DFT results

compound & space group & case & method & remark & result \\
\hline
TiTa$_8$ & I4/mmm, tetragonal & (100) facet, 14.7 Å thick layer & DFT-PBEsol & - & average DOS within approximately ±0.2 eV of the Fermi level 1.130 states/eV per atom \\
Mg$_2$Au$_4$CuSn & R$\bar{3}$m, rhombohedral & (10$\bar{1}$0) facet, 6.6 Å thick layer & vdW-DF2 & doubtful & average DOS within approximately ±0.2 eV of the Fermi level 0.378 states/eV per atom \\
V$_2$IrTe$_6$ & C2/m, monoclinic & (010) facet, 4.0 Å thick layer & DFT-PBEsol & - & average DOS within approximately ±0.2 eV of the Fermi level 0.573 states/eV per atom; spin polarization around the Fermi energy 11.29 %; maximum site-projected spin moment 1.173 μB \\
Ba$_3$Ga$_2$Ge$_2$ & Immm, orthorhombic & (010) facet, 7.5 Å thick layer & HSEsol & - & average DOS within approximately ±0.2 eV of the Fermi level 0.476 states/eV per atom \\
Ag2Al & P21/m & (010) surface, 10.4 Å film & TM & doubtful & average DOS within approximately ±0.2 eV of the Fermi level 0.277 states/eV per atom \\
Au$_2$Ag$_8$In & C2/m, monoclinic & (100) facet, 14.2 Å thick layer & DFT-HSE06 & - & average DOS within approximately ±0.2 eV of the Fermi level 0.225 states/eV per atom \\
CaNiSi$_2$ & - & thin film exposing the (11$\bar{2}$0) face, thickness ≈ 8 Å, indices referred to the ordered cell, Sr substituted for the outermost Ca & DFT-HSE06 & - & average DOS within approximately ±0.2 eV of the Fermi level 0.294 states/eV per atom \\
Cu$_2$Al$_3$ & P$\bar{3}$m1, trigonal & (11$\bar{2}$0) facet, 8.2 Å thick layer & HISS & doubtful & average DOS within approximately ±0.2 eV of the Fermi level 0.179 states/eV per atom \\